Computed values

SOGGA predicts that MnZnF₄ (space group P2₁/c, No. 14) (remark: not the ground state; doubtful: it includes the strain energy of another functional's geometry) has a ΔE_f of -2.22 eV/atom.

r²SCAN+SOC gives hP12-WB₂ (space group P6₃/mmc, No. 194) a mean density of states in a window of roughly ±0.4 eV centred on E_F of 0.253 states/eV per atom.

sX-LDA predicts that the (100) face of RbKMgH₄ (space group I4mm, No. 107) (8.1 Å thin film) has a calculated smallest direct gap of 3.044 eV.

PET-OMAD-S (machine-learned potential) gives neutral antisite Ru on the Al sublattice (Ru_Al) in Y₃RuAl₃Sn₂ (space group P31m, No. 157) (vs. pure elements, 27 atoms/cell) an energy of formation of 1.21 eV.

sX-LDA gives the (10-10) face of epsilon-In₂S₃ (3.8 Å thin film) an ionisation energy of 7.01 eV.

r²SCAN predicts that a Fe atom occupying a Pd lattice site (Fe_Pd) in A15 V₃Pd (space group Pm-3n, No. 223) (with 12.5% iron) has a unit-cell edge length a of 4.761 angstrom, an average bond length at the dopant site (12 nearest neighbors) of 2.591 angstrom and a relative change in volume per atom of -1.243 %.

PET-OMAD-S (machine-learned potential) predicts that NbRh₅ (space group Cmmm, No. 65) has a ΔE_f of -0.34 eV/atom.

r²SCAN gives an O atom occupying a P lattice site (O_P) (next to 3 Al and 1 In) in ordered In₀.₂₅Al₀.₇₅P₀.₅As₀.₅ (space group Cm, No. 8) (site fraction 1/8) a total magnetization of the cell of 1 Bohr magnetons and a maximum local spin moment of 0.168 Bohr magnetons.

r²SCAN+rVV10 gives the (100) surface of W4MoSi10 (space group C2/m) (8.3 Å film) a mean density of states in a window of roughly ±0.2 eV centred on E_F of 0.402 states/eV per atom.

HLE17 predicts that a two-dimensional crystal of SbSeO (space group C2, No. 5) (4L) has an ionisation energy of 6.35 eV.

CHGNet 0.3.0 (machine-learned potential) predicts that the (11-20) face of BaOsFeO₆ (space group P312, No. 149) (10.2 Å thin film) has a surface energy γ of 0.44 J/m^2.

HSEsol predicts that TiCu₅Ag₃ (space group Imm2, No. 44) (remark: doubtful: it includes the strain energy of another functional's geometry) has an energy of mixing ΔE_mix (reference states: TiCu₈ and TiAg₈, both in space group I4/mmm) of 73.25 meV per atom.

r²SCAN gives the (100) face of Ca₂MgPAs (space group Cmc2₁, No. 36) (8.4 Å thin film) a calculated smallest direct gap of 1.014 eV.

Hartree-Fock gives neutral antisite Cr on the Co sublattice (Cr_Co) in Mg₂CrCo₃S₈ (space group R-3m, No. 166) (calculated in a cell of 28 atoms) (remark: not the ground state) a total magnetization of the cell of 9 Bohr magnetons and a maximum local spin moment of 3.132 Bohr magnetons.

HSE06 predicts that the (10-10) face of RhPd (space group P-3m1, No. 164) (9.4 Å thin film) has a calculated E_g of 0.00 eV.

r²SCAN gives the (100) face of K₂SnBr₄ (space group C2/m, No. 12) (12.4 Å thin film) a surface energy γ of 0.11 J/m^2.